Calculated properties

DFT (r2SCAN) gives Ag5 Bi1 Ca6 in #71 an interband ε2 (0.5 eV) of 56, an interband ε2 (0.75 eV) of 36, an interband ε2 (1 eV) of 28, an interband ε2 (1.25 eV) of 17, an interband ε2 (1.5 eV) of 13 and an interband ε2 (2 eV) of 12.
DFT (r2SCAN) gives Mn3 V5 in #123 an interband ε2 (0.5 eV) of 65, an interband ε2 (0.75 eV) of 53, an interband ε2 (1 eV) of 50, an interband ε2 (1.25 eV) of 33, an interband ε2 (1.5 eV) of 32 and an interband ε2 (2 eV) of 26.
r2SCAN+rVV10 gives CoInSn2Te in P4/mmm an interband ε2 (0.5 eV) of 7.5, an interband ε2 (0.75 eV) of 7.6, an interband ε2 (1 eV) of 11, an interband ε2 (1.25 eV) of 19, an interband ε2 (1.5 eV) of 21 and an interband ε2 (2 eV) of 34.
DFT (r2SCAN) predicts that Ca3 P2 Pd7 in #65 has an interband ε2 (0.5 eV) of 69, an interband ε2 (0.75 eV) of 38, an interband ε2 (1 eV) of 27, an interband ε2 (1.25 eV) of 17, an interband ε2 (1.5 eV) of 20 and an interband ε2 (2 eV) of 17.
DFT (r2SCAN) predicts that Ag1 Fe1 Pd2 in #160 has an interband ε2 (0.5 eV) of 56, an interband ε2 (0.75 eV) of 29, an interband ε2 (1 eV) of 21, an interband ε2 (1.25 eV) of 18, an interband ε2 (1.5 eV) of 19 and an interband ε2 (2 eV) of 16.
DFT (r2SCAN) gives Al1 Ni1 Pd1 Zr1 in #186 an interband ε2 (3 eV) of 17 and an interband ε2 (5 eV) of 9.7.
DFT (r2SCAN) predicts that Cr1 Mn2 Zn1 in #225 has an interband ε2 (3 eV) of 14 and an interband ε2 (5 eV) of 7.5.
DFT (r2SCAN) gives Ni6 P4 Sc1 in #187 an interband ε2 (0.5 eV) of 69, an interband ε2 (0.75 eV) of 52, an interband ε2 (1 eV) of 31, an interband ε2 (1.25 eV) of 24, an interband ε2 (1.5 eV) of 17 and an interband ε2 (2 eV) of 14.
DFT (r2SCAN) predicts that Ag1 Al2 Sc2 in #12 has an interband ε2 (3 eV) of 9.0 and an interband ε2 (5 eV) of 10.
DFT (r2SCAN) predicts that Co3 Pd1 Sc4 in #123 has an interband ε2 (0.5 eV) of 12, an interband ε2 (0.75 eV) of 16, an interband ε2 (1 eV) of 22, an interband ε2 (1.25 eV) of 23, an interband ε2 (1.5 eV) of 17 and an interband ε2 (2 eV) of 13.
r2SCAN+rVV10 gives Ca2SbS in R-3m an interband ε2 (0.5 eV) of 0.00, an interband ε2 (0.75 eV) of 1.4, an interband ε2 (1 eV) of 7.7, an interband ε2 (1.25 eV) of 8.7, an interband ε2 (1.5 eV) of 4.9 and an interband ε2 (2 eV) of 1.3.
r2SCAN+rVV10 predicts that ordered YSb0.2As0.8 in #87 has an interband ε2 (3 eV) of 9.9 and an interband ε2 (5 eV) of 9.3.
DFT (r2SCAN) gives Rh3 Si4 Zr2 in #64 an interband ε2 (0.5 eV) of 51, an interband ε2 (0.75 eV) of 35, an interband ε2 (1 eV) of 31, an interband ε2 (1.25 eV) of 28, an interband ε2 (1.5 eV) of 25 and an interband ε2 (2 eV) of 19.
DFT (r2SCAN) predicts that MgHf2Ti3N6 in C2/m has an interband ε2 (3 eV) of 4.1 and an interband ε2 (5 eV) of 6.2.
DFT (r2SCAN) gives Al1 La1 Ni2 in #59 an interband ε2 (0.5 eV) of 60, an interband ε2 (0.75 eV) of 47, an interband ε2 (1 eV) of 44, an interband ε2 (1.25 eV) of 41, an interband ε2 (1.5 eV) of 23 and an interband ε2 (2 eV) of 16.
r2SCAN+rVV10 gives In6SnBi2 in Amm2 an interband ε2 (0.5 eV) of 143, an interband ε2 (0.75 eV) of 105, an interband ε2 (1 eV) of 73, an interband ε2 (1.25 eV) of 60, an interband ε2 (1.5 eV) of 50 and an interband ε2 (2 eV) of 31.
r2SCAN+rVV10 predicts that iridium disulfide in #2 has an interband ε2 (3 eV) of 14 and an interband ε2 (5 eV) of 8.6.
DFT (r2SCAN) gives Al1 Ba1 Mg1 Zn2 in #119 an interband ε2 (3 eV) of 11 and an interband ε2 (5 eV) of 3.9.
DFT (r2SCAN) predicts that Cu15 Ni4 Pt1 in #123 has an interband ε2 (3 eV) of 9.4 and an interband ε2 (5 eV) of 6.7.
DFT (r2SCAN) predicts that La2 P7 Ru12 in #174 has an interband ε2 (3 eV) of 18 and an interband ε2 (5 eV) of 9.9.
DFT (r2SCAN) predicts that Ca1 Ga1 Rh2 Si1 in #107 has an interband ε2 (3 eV) of 12 and an interband ε2 (5 eV) of 5.0.
DFT (r2SCAN) predicts that ordered Sr0.5Ca2.5Zn2 in #123 has an interband ε2 (3 eV) of 4.4 and an interband ε2 (5 eV) of 3.1.
DFT (r2SCAN) gives Hf1 Ru2 V1 in #225 an interband ε2 (0.5 eV) of 53, an interband ε2 (0.75 eV) of 45, an interband ε2 (1 eV) of 33, an interband ε2 (1.25 eV) of 31, an interband ε2 (1.5 eV) of 30 and an interband ε2 (2 eV) of 37.
DFT (r2SCAN) predicts that Au1 La2 P4 Pd3 in #115 has an interband ε2 (0.5 eV) of 44, an interband ε2 (0.75 eV) of 38, an interband ε2 (1 eV) of 30, an interband ε2 (1.25 eV) of 21, an interband ε2 (1.5 eV) of 13 and an interband ε2 (2 eV) of 13.